r²SCAN on r²SCAN+rVV10 geometries run on F-terminated α-cristobalite SiO2(101) (4.9 F/nm²), C atom (bonded to H, O and 2 C) of intact adsorbed AlMe2(OiPr), θ = 0.61 nm⁻² finished: net Bader charge of the carbon atom in the ground state = 0.41 e, net Bader charge of the core-ionized carbon atom, core-hole charge included = -0.62 e, increase in the adsorbate's Bader electron population with the core hole (an overestimate of the charge transfer) = 0.10